DFT results

| Formula | Space group | Theory | Result |
|---|---|---|---|
| CuCrO4 | P-1, #2 | r2SCAN+U | density 3.98 g/cm³; energy above competing phases -35 meV/atom |
| ZnSc6S4 | Cmcm, #63 | r2SCAN | magnetic moment 0.00 μB per atom |
| cuspidine-type Nd4Al2O9 | - | r2SCAN | volume 15.1 Å³ per atom |
| Ga4SnSb2Te | I-42m, #121 | Boltzmann equation in r2SCAN | share of the lattice thermal conductivity that is tunnelling between modes at 300 K by the Boltzmann equation in r2SCAN 0.89 %; ratio of the best direction's lattice thermal conductivity to the worst's at 300 K by the Boltzmann equation in r2SCAN 1.13; lattice thermal conductivity in its worst direction at 300 K by the Boltzmann equation in r2SCAN 12.49 W/(m K); mean width of the phonons, as a share of their frequency, at 300 K by the Boltzmann equation in r2SCAN 0.71 %; mean lattice thermal conductivity in r2SCAN at 300 K 13.5 W/(m K) |